DFT results

According to PBE+D3(BJ), neutral selenium on the antimony site (next to 4 Se and 2 Te) in Sb4Se3Te3 (#6) (40-atom cell) (remark: doubtful) has a total spin magnetic moment of the cell of 0.303 Bohr magnetons and a largest atomic spin magnetic moment of 0.058 Bohr magnetons.
According to r2SCAN, a phosphorus-for-sulfur substitution in β-sodium disulfide (1 in 16) has a total spin magnetic moment of the cell of 1 Bohr magnetons and a largest atomic spin magnetic moment of 0.279 Bohr magnetons.